{"compound": "K2CuAs", "space_group": "Cmcm", "method": "an optimally tuned hybrid (PBE-based)", "tuned share of exact exchange at short range [%]": 30.3, "spread of the Wannier function that it's tuned on [Å²]": 3.70}
{"compound": "Mg9Hg8Br18", "space_group": "P-3m1", "method": "an optimally tuned hybrid (PBE-based)", "tuned share of exact exchange at short range [%]": 54.3, "spread of the Wannier function that it's tuned on [Å²]": 2.98}